Simulation summary

When I_Se in HfSe in No. 109 (1 out of 18) is calculated with HSE06, the calculated electronic gap between occupied and empty levels is 0.000 eV. When a (11-20)-oriented surface of AgIn₃ in No. 187 (8.1 Å thick film) is calculated with SCAN+rVV10 (remark: doubtful: it includes the strain energy of another functional's geometry), the surface energy is 0.4 J m⁻². We ran PBEsol on Sr₂MgS₂I₂ in No. 139 and found that its electron effective mass is 0.41 m_e. We ran r²SCAN on a (100)-oriented surface of Hg₂ZnTe₃ in No. 119 (6.7 Å thick film) and found that its electron affinity χ is 3.9 eV. We ran r²SCAN on CdSnAsSb in No. 9 and found that its formation energy is -0.1 eV atom⁻¹. When Ca₂CdSbBr₃ in No. 123 is calculated with mBEEF, the V/N is 33 Å³/atom. We ran HSEsol on La_Y (5-fold site) in Y₅Co₂Si in No. 69 (1 out of 20) and found that its density of states N(E) averaged over approximately E_F ± 0.4 eV is 0.606 states/eV per atom. We ran r²SCAN on In₂GaP₂As in No. 119 and found that its lattice constant a is 4.106 Å and its c lattice constant is 17.56 Å. When a freestanding sheet of GaSe₂ in No. 2 (2-layer) is calculated with r2SCAN+D3(BJ), the electron affinity χ is 4.0 eV. We ran SG4 on the (100) surface of Au2Zn3 in Fdd2 (6.9 Å film) and found that its work function Φ is 4.6 eV. We ran PBEsol on the (11-20) surface of InGaZnO4 in R3m (5.0 Å film) (remark: doubtful: the cells may differ in a second way, such as a distortion that only some of them made, so their differences needn't come from the stated change) and found that its ionisation energy is 5.9 eV. We ran HSE06 on a (001)-oriented surface of ScNbGe in No. 139 (22.2 Å thick film) and found that its density of states N(E) averaged over approximately E_F ± 0.2 eV is 0.635 states/eV per atom.